Computed values

According to r2SCAN, vacancy-assisted Ca migration in vanadium aluminium carbide (P63/mmc) (substituting for Al, as a complex with a vacant Al site) has a local magnetic moment on Ca in the most stable configuration of 0 μ_B, a ΔV_rel (ground state) of 10.1 Å3, a closest Ca-V contact in the lowest-energy structure of 2.64 angstrom and a closest Ca-Al contact in the lowest-energy structure of 2.86 angstrom.